Calculated properties

According to MACE-MPA-0 (machine-learned potential), ZnCd₂Se₃ (No. 156) has a C44 of 12.89 GPa, a Poisson's ratio (Hill) of 0.344, a polycrystalline P-wave velocity of 3.498 km/s, a transverse elastic wave velocity in the polycrystal of 1.706 km/s and a Debye temperature from elastic constants of 188.0 K.

According to DFT (PBE), Al₁₂Sb₃PAs₈ (No. 8) (+1.5% equibiaxial strain in (001)) has a calculated minimum direct energy gap of 1.214 eV.